compound & symmetry & case & theory & result \\
\hline
BaSrCa2I8 & Immm & - & optB88-vdW & effective mass of electrons 0.45 mₑ \\
CoNbSi & P$\bar{6}$2m & - & MACE-MPA-0 (machine-learned potential) & atomic volume 13.4 Å3/atom \\
PbSn$_{2}$Au$_{3}$ & R32 & - & PET-OMat-S (machine-learned potential) & Voigt–Reuss–Hill shear modulus 12.16 GPa; modulus of elasticity (Hill average) 34.40 GPa; elastic stiffness constant C$_{11}$ 76.38 GPa; elastic stiffness constant C$_{12}$ 62.74 GPa; elastic stiffness constant C$_{13}$ 55.22 GPa; elastic stiffness constant C$_{33}$ 109.3 GPa \\
MgBe2SeS2 & Cc & -1.2% uniaxial strain along [001] & PBE0-1/3+SOC & atomic volume 17.6 Å3/atom \\
ScSbO$_{4}$ & Cmmm & - & LDA & hole effective mass m$_{h}$* harmonically averaged over directions 1.573 mₑ; Voigt–Reuss–Hill shear modulus 99.05 GPa; modulus of elasticity (Hill average) 255.2 GPa; Poisson's ratio (Voigt–Reuss–Hill average) 0.288; polycrystalline longitudinal elastic wave velocity v$_{l}$ 7.722 km s⁻¹ \\
Ga$_{3}$ZnBa & I$\bar{4}$m2 & - & HSE06 & calculated band gap 0.00 eV \\
Sn2GeSi & P-4m2 & -0.5% biaxial strain in the (001) plane & PBEsol & atomic volume 27.5 Å3/atom \\
NiSi & Pmmn & - & TPSS & DOS near E$_{F}$ (about ±0.2 eV) 0.276 states/eV per atom; mean carrier speed at the Fermi energy 5.903 10⁵ m/s \\